Simulation summary

crystal	space group	experiment	method	remark	result
HfTi2Re	Immm, #71	-	r²SCAN	-	density ρ 10.88 g/cm³; average distance from each atom to its closest neighbor 2.668 Å; unit-cell parameter a 3.220 Å; unit-cell parameter b 4.644 Å; cell length c 9.400 Å; ⟨d⟩ from the Re site to its 8 NNs 2.720 Å
La2Ru3Mn	R-3m	-	GGA-PBEsol	-	density ρ 9.739 g/cm³; average distance from each atom to its closest neighbor 2.783 Å; unit-cell parameter a 5.446 Å; cell length c 12.67 Å; ⟨d⟩ from the Mn site to its 6 NNs 2.632 Å
AgPd2Sn	P4mm, #99	-	r²SCAN	-	density ρ 10.47 g/cm³; average distance from each atom to its closest neighbor 2.765 Å; unit-cell parameter a 3.512 Å; cell length c 5.646 Å; ⟨d⟩ from the Pd site to its 12 NNs 2.954 Å
LaPtAuIn	R3m, #160	-	r²SCAN	-	density ρ 11.55 g/cm³; average distance from each atom to its closest neighbor 2.861 Å; unit-cell parameter a 4.735 Å; cell length c 14.35 Å; ⟨d⟩ from the La site to its 14 NNs 3.380 Å
YCu3P	P4mm, #99	-	r²SCAN	-	density ρ 6.776 g/cm³; average distance from each atom to its closest neighbor 2.439 Å; unit-cell parameter a 3.843 Å; cell length c 5.152 Å; average distance from the Cu site to its first coordination shell 2.345 Å
YHf2TaO8	I-4m2, #119	-	r²SCAN	-	density ρ 7.730 g/cm³; average distance from each atom to its closest neighbor 1.963 Å; unit-cell parameter a 6.953 Å; cell length c 6.708 Å; ⟨d⟩ from the Hf site to its 4 NNs 1.933 Å
K2CdSiS3Te	Cm, #8	-	HSE	-	density ρ 3.168 g/cm³; average distance from each atom to its closest neighbor 2.483 Å; unit-cell parameter a 8.203 Å; unit-cell parameter b 7.934 Å; cell length c 7.504 Å; angle between the a and c axes of the conventional cell 108.2 deg
Rb2TeBr5Cl	I4, #79	-	r²SCAN	-	density ρ 3.865 g/cm³; average distance from each atom to its closest neighbor 2.889 Å; unit-cell parameter a 7.619 Å; cell length c 10.86 Å; average Br nearest-neighbor distance 2.715 Å; average Cl nearest-neighbor distance 2.562 Å
Cd2SnSe3S	Cm	-	r²SCAN	-	density ρ 4.974 g/cm³; average distance from each atom to its closest neighbor 2.512 Å; unit-cell parameter a 8.624 Å; unit-cell parameter b 8.522 Å; cell length c 7.001 Å; angle between the a and c axes of the conventional cell 127.4 deg
RbAsTe2	R3m	-	GGA-PBEsol	-	density ρ 5.258 g/cm³; average distance from each atom to its closest neighbor 3.080 Å; unit-cell parameter a 4.241 Å; cell length c 25.28 Å; ⟨d⟩ from the Rb site to its 6 NNs 3.611 Å
Ba2CuIn	Fm-3m, #225	-	r²SCAN	-	density ρ 5.340 g/cm³; average distance from each atom to its closest neighbor 3.576 Å; unit-cell parameter a 8.259 Å; ⟨d⟩ from the Cu site to its 8 NNs 3.576 Å
TaBiO5	P4/n	-	r²SCAN	-	density ρ 8.088 g/cm³; average distance from each atom to its closest neighbor 1.966 Å; unit-cell parameter a 7.041 Å; cell length c 3.892 Å; ⟨d⟩ from the Bi site to its 4 NNs 2.000 Å
Mg3Ga	I4/mmm, #139	-	r²SCAN	-	density ρ 2.921 g/cm³; average distance from each atom to its closest neighbor 3.048 Å; unit-cell parameter a 4.310 Å; cell length c 8.729 Å; ⟨d⟩ from the Mg site to its 12 NNs 3.061 Å
Pt2Pb3Se2Te3	R3m, #160	-	r²SCAN	-	density ρ 9.695 g/cm³; average distance from each atom to its closest neighbor 2.889 Å; unit-cell parameter a 4.206 Å; cell length c 52.07 Å; ⟨d⟩ from the Pt site to its 6 NNs 2.781 Å
LiCu2VSe2S2	P2, #3	-	HSE	-	density ρ 3.625 g/cm³; average distance from each atom to its closest neighbor 2.266 Å; unit-cell parameter a 5.524 Å; unit-cell parameter b 5.526 Å; cell length c 6.116 Å; angle between the a and c axes of the conventional cell 92.78 deg
CsK2LiCl4	Cmmm, #65	-	r²SCAN	-	density ρ 2.525 g/cm³; average distance from each atom to its closest neighbor 2.931 Å; unit-cell parameter a 8.919 Å; unit-cell parameter b 12.31 Å; cell length c 4.312 Å; mean interatomic distance between potassium and its 6 nearest neighbouring atoms 3.115 Å
Mo3Ru	P4/mmm, #123	-	r²SCAN	-	density ρ 10.59 g/cm³; average distance from each atom to its closest neighbor 2.694 Å; unit-cell parameter a 3.126 Å; cell length c 6.243 Å; average distance from the Mo site to its first coordination shell 2.840 Å
NbRu4Mo	P-6m2	-	r²SCAN	-	density ρ 11.21 g/cm³; average distance from each atom to its closest neighbor 2.557 Å; unit-cell parameter a 4.334 Å; cell length c 5.399 Å; ⟨d⟩ from the Ru site to its 8 NNs 2.741 Å
BaSrGa2Si2	Pmm2	-	r²SCAN	-	density ρ 4.586 g/cm³; average distance from each atom to its closest neighbor 2.768 Å; mean interatomic distance between strontium and its 12 nearest neighbouring atoms 3.466 Å; mean interatomic distance between barium and its 12 nearest neighbouring atoms 3.479 Å
WMoCuPt	Pmmm	-	r²SCAN	-	density ρ 15.36 g/cm³; average distance from each atom to its closest neighbor 2.650 Å; unit-cell parameter a 3.668 Å; unit-cell parameter b 3.827 Å; cell length c 4.147 Å; ⟨d⟩ from the Cu site to its 12 NNs 2.746 Å
MgHg4S5	R3m, #160	-	r²SCAN	-	density ρ 6.467 g/cm³; average distance from each atom to its closest neighbor 2.531 Å; unit-cell parameter a 4.159 Å; ⟨d⟩ from the Hg site to its 4 NNs 2.560 Å
Hg2SeTe	I-42d, #122	-	r²SCAN	-	density ρ 7.784 g/cm³; average distance from each atom to its closest neighbor 2.728 Å; unit-cell parameter a 6.378 Å; cell length c 12.75 Å; ⟨d⟩ from the Hg site to its 4 NNs 2.763 Å
CdZnTe2	P-4m2, #115	-	r²SCAN	-	density ρ 5.656 g/cm³; average distance from each atom to its closest neighbor 2.707 Å; unit-cell parameter a 4.461 Å; cell length c 6.386 Å; minimum nearest-neighbour distance for Cd 2.821 Å
Zr2CrAu	Fm-3m, #225	-	r²SCAN	doubtful: a missing or small moment may come from starting with too little spin, or none	density ρ 9.781 g/cm³; average distance from each atom to its closest neighbor 2.876 Å; unit-cell parameter a 6.642 Å; ⟨d⟩ from the Cr site to its 8 NNs 2.876 Å
LiSnN	P63mc	-	r²SCAN	-	density ρ 5.108 g/cm³; average distance from each atom to its closest neighbor 2.199 Å; unit-cell parameter a 3.245 Å; cell length c 9.957 Å; ⟨d⟩ from the Sn site to its 3 NNs 2.200 Å
Cd2Sb2O7	C2/m	-	GGA-PBEsol	-	density ρ 5.609 g/cm³; average distance from each atom to its closest neighbor 1.962 Å; unit-cell parameter a 6.618 Å; unit-cell parameter b 9.725 Å; cell length c 5.391 Å; angle between the a and c axes of the conventional cell 97.98 deg
BaSr3Bi2O	Immm, #71	-	HSE	-	density ρ 5.934 g/cm³; average distance from each atom to its closest neighbor 2.922 Å; unit-cell parameter a 5.077 Å; unit-cell parameter b 5.157 Å; cell length c 17.83 Å; average Ba nearest-neighbor distance 2.579 Å
BaAgAuGa2	Imm2, #44	-	r²SCAN	-	density ρ 8.323 g/cm³; average distance from each atom to its closest neighbor 2.795 Å; unit-cell parameter a 4.653 Å; unit-cell parameter b 4.676 Å; cell length c 10.67 Å; ⟨d⟩ from the Ag site to its 4 NNs 2.705 Å
Ta2RuRh	Fm-3m, #225	-	r²SCAN	-	density ρ 14.76 g/cm³; average distance from each atom to its closest neighbor 2.744 Å; unit-cell parameter a 6.338 Å; ⟨d⟩ from the Ta site to its 8 NNs 2.744 Å
SO2	P42/mbc, #135	SO2 (phase not stated): density = 1.928 g/cm³ (82 K)	r²SCAN+D3(BJ)	-	density ρ 2.545 g/cm³; average distance from each atom to its closest neighbor 1.520 Å; unit-cell parameter a 8.351 Å; cell length c 4.796 Å; ⟨d⟩ from the S site to its 3 NNs 1.595 Å
In7P4Sb3	R3m, #160	-	r²SCAN	-	density ρ 5.173 g/cm³; average distance from each atom to its closest neighbor 2.627 Å; unit-cell parameter a 4.371 Å; cell length c 75.25 Å; ⟨d⟩ from the In site to its 4 NNs 2.684 Å
LiCuGa2S4	I-4, #82	-	HSE	-	density ρ 3.619 g/cm³; average distance from each atom to its closest neighbor 2.308 Å; unit-cell parameter a 5.444 Å; cell length c 10.47 Å; mean interatomic distance between sulfur and its 4 nearest neighbouring atoms 2.329 Å